HSE06 gives the N_O-N_O associate in monoclinic HfO2 [P21/c] (charge +3, spin 1/2, on the O site with 3 Hf at a mean 2.08 Å and the O site with 3 Hf at a mean 2.08 Å, about C1 symmetry, nucleus: Hf with 5 O at 2.00 to 2.11 Å and 2 N at 2.28 to 2.33 Å, 2.28 Å from the atom with the most spin) (remark: the isotropic part lacks core polarization) a Hf-177 isotropic HFCC of -27.4 MHz and an axial part (A∥ − A_iso)/2 of the ¹⁷⁷Hf hyperfine tensor of 10.2 MHz.